Computed values

Q: What does DFT (r2SCAN) give for RbF·2H2O [No. 42]?
A: The energy of formation is -1.50 eV per atom.